Calculated properties

Task: estimate the DFT-PBEsol result for Mg2ZrO4 (C2/m, monoclinic).
Answer: calculated band gap 3.9 eV

Q: What does hybrid DFT (HSE06) give for Co8N (Fm-3m, cubic) (+3% shear strain between [001] and [110])?
A: The calculated band gap is 0.0 eV.

Q: What does hybrid DFT (HSE06) give for YGaAlN3 (P63mc, hexagonal)?
A: The calculated band gap is 3.2 eV.

Q: What does DFT (r2SCAN) give for BeHg7SSe7 (P3m1, trigonal)?
A: The calculated band gap is 0.0 eV.

Q: What does hybrid DFT (HSE06) give for Lu6SeS12 (R-3)?
A: The calculated band gap is 0.0 eV.

Q: What does DFT (r2SCAN) give for Mg2Rh3In (Cmmm) (-2.25% uniaxial strain along [100], other dimensions held)?
A: The calculated band gap is 0.0 eV.

Task: estimate the HSE12s result for TiCu3In2 (P4/mmm).
Answer: calculated band gap 0.0 eV

Q: What does SCAN+rVV10 give for Na3PO4 (trisodium phosphate) (I-42m, tetragonal)?
A: The calculated band gap is 4.5 eV.

Task: estimate the N12-SX result for SrHOI (P63mc, hexagonal) (-3% biaxial strain in the (0001) plane, other dimensions held).
Answer: calculated band gap 4.7 eV

Q: What does hybrid DFT (HSE06) give for Na4ZnAs2 (R-3m, rhombohedral) (-0.8% biaxial strain in the (0001) plane)?
A: The calculated band gap is 1.2 eV.

Task: estimate the optB88-vdW result for Cs2Ag2Cd2Te3Se (C2).
Answer: calculated band gap 0.8 eV

Task: estimate the hybrid DFT (HSE06) result for InAlSb2 (R3m, rhombohedral).
Answer: calculated band gap 1.0 eV

Task: estimate the hybrid DFT (HSE06) result for Zn4Sn3GeN8 (P1, triclinic) (at 5 GPa).
Answer: calculated band gap 1.9 eV

Task: estimate the DD-RSH-CAM result for B2NP (P-4m2, tetragonal) (at 6 GPa).
Answer: calculated band gap 2.1 eV

Q: What does r2SCAN+SOC give for RuIrO4 (Cmmm, orthorhombic)?
A: The calculated band gap is 0.0 eV.

Q: What does TPSSh give for Cd2Sn2S3Se (R3m, rhombohedral)?
A: The calculated band gap is 0.4 eV.